PET-OMAD-S (machine-learned potential) predicts that Cl4HgPbTl2 (C2/m, #12) (remark: without LO-TO splitting) has a highest Γ-point phonon frequency of 192 1/cm.